First-principles data

Formula & Space group & Method & K$_0$ [GPa] \\
\hline
PrAgAsP & #62 & r²SCAN+rVV10 & 89 \\
RuBe16Sn8Ge7As32 & P-4 & DFT (r2SCAN) & 72 \\
Ni2As & Cmc21 & DFT (r2SCAN) & 168 \\
YAl$_2$Si$_2$ & #164 & DFT (r2SCAN) & 83 \\